At the LDA level, tetragonal vanadium(III) oxyfluoride [P4₁2₁2, no. 92] shows a magnetization M of 0.67 μ_B/atom.
According to r²SCAN+SOC, a neutral Hf vacancy (site 2 of 3) in Hf6NbC7 [R-3m] (42-atom cell, from the pure elements) (remark: doubtful: it includes the strain energy of another functional's geometry) has a formation energy E_f of 9.54 eV.
According to r²SCAN+SOC, Zr substituting for Y (next to 3 As, 2 Bi and 1 Se) in Y4BiAs2Se [P2/m] (1 in 16) (remark: doubtful: it includes the strain energy of another functional's geometry) has a substitution energy E_sub of 1.50 eV.
At the LDA level, the (010) surface of MgCd2O3 [Cc] (5.2 Å film) shows a VBM depth below vacuum of 5.83 eV.
According to PBEsol, NaSi6 [Cmcm] has a formation energy per atom of 0.00 eV per atom.
According to HSE06, the (100) facet of tetragonal ScAlGe [P4/nmm, no. 129] (7.7-Å-thick slab) has a calculated Eg of 0.00 eV.
According to r²SCAN, substitutional Bi on the Cd site in orthorhombic CdHg₃S₄ [Pmn2₁, no. 31] (1 out of 4) has a substitution energy E_sub of 2.03 eV.
According to rSCAN, ZnAlGaSiAs4 [I-4] has a formation energy per atom of -0.41 eV per atom.
According to PBEsol, substitutional Ta on the Cu site in cubic PtCu₃ [Pm3̄m, no. 221] (1 out of 24) has a near-Fermi-level density of states (DOS, window half-width ≈ 0.4 eV) of 0.333 states/eV per atom.
At the HSE06 level, La substituting for Ca in Ca2RhAl3 [R-3m] (1 in 8) shows a near-Fermi-level density of states (DOS, window half-width ≈ 0.4 eV) of 0.411 states/eV per atom.
According to HSE06, WPt12Cu3 [P4/mmm] has a formation energy per atom of -0.22 eV per atom.
According to rVV10, a 2D slab of monoclinic SnGeSe₄ [C2/c, no. 15] (1L) has a formation energy per atom of -0.07 eV per atom.